First-principles data

| Compound | Space group | Case | Theory | Remark | Result | measured |
|---|---|---|---|---|---|---|
| Mg2SnSiO6 | R3 | - | rigid-ion Morse (force field) | without LO-TO splitting | ω_max(Γ) 830 cm⁻¹ | - |
| TiVSi | R3m | at a pressure of 6 GPa | PBEsol | - | average DOS within approximately ±0.4 eV of the Fermi level 0.915 states/eV per atom | - |
| L10 PtZn | - | (001) in-plane biaxial strain of -0.5% | PBE | - | average DOS within approximately ±0.2 eV of the Fermi level 0.228 states/eV per atom; average Fermi velocity 11.01 10⁵ m/s; strain-induced change in total energy 0.425 meV atom⁻¹; average in-plane normal stress (+ tensile, − compressive) -0.726 GPa | - |
| ZrTiO4 | Cmmm | +0.75% uniaxial strain along [001] | PBE | - | first-shell Ti bond distance (max.) 2.018 Å; average transverse strain -0.253 % | - |
| YbSnWO6 | P4mm | - | PBEsol | doubtful | lattice parameter c 8.012 Å | - |
| L12-ordered Au3Ag | - | - | optB88-vdW | - | formation energy -0.05 eV atom⁻¹ | - |
| niobium diphosphide | P6/mmm | - | PBEsol | - | mass per unit volume 5.980 g cm⁻³; average nearest-neighbor distance 2.525 Å; unit-cell edge length a 4.139 Å; lattice parameter c 2.898 Å; average P-site bond length (3 nearest neighbors) 2.390 Å | NbP2 (C2/m): density = 5.392 g/cm³ (X-ray) |
| InGa3Se4 | Cm | uniaxially strained by +2.25% along [100], zero transverse strain | PBE+D3(BJ) | - | average nearest-neighbor distance 2.501 Å; smallest first-neighbour distance of indium 2.595 Å; first-shell In bond distance (max.) 2.636 Å | - |
| BeGa2O4 | P21/m | +2.4% biaxial strain in the (001) plane | PET-OMat-S+D3(BJ) (machine-learned potential) | - | lowest zone-center optical phonon frequency (negative if imaginary) 77.70 cm⁻¹ | - |
| Cs3La3Si2Br4 | Cc | - | PET-OMat-S+D3(BJ) (machine-learned potential) | - | arithmetic mean of the Voigt and Reuss shear moduli 7.23 GPa; Young's modulus E in the Hill approximation 19.25 GPa | - |
| BiSbSe3 | - | sheet | PBE | - | unit-cell edge length a 4.119 Å; average nearest-neighbor distance 2.881 Å; vertical distance between the top and bottom atoms 6.974 Å; smallest first-neighbour distance of selenium 2.823 Å; first-shell Se bond distance (max.) 3.095 Å | - |
| KLaFeTaO6 | P4mm | - | PBEsol | not the ground state | total magnetic moment per atom 0.34 Bohr magnetons per atom | - |
| Ni4SiGe3 | Pm | - | PBE | - | mean atomic volume 13.4 A^3/atom | - |
| Ge2As2Te5 | P-3m1 | (0001) in-plane biaxial strain of +4.5% | rev-vdW-DF2 | - | strain-induced change in total energy 27.21 meV atom⁻¹; average in-plane normal stress (+ tensile, − compressive) 3.324 GPa | - |
| orthorhombic tin selenide | Pnma | uniaxially strained by +1.5% along [100], zero transverse strain | rev-vdW-DF2 | - | average nearest-neighbor distance 2.784 Å; smallest first-neighbour distance of selenium 2.784 Å; first-shell Se bond distance (max.) 2.841 Å | - |
| CsGdF4 | Pnma | - | PBE+U | - | unit-cell edge length a 6.466 Å; unit-cell edge length b 3.764 Å; lattice parameter c 17.06 Å | - |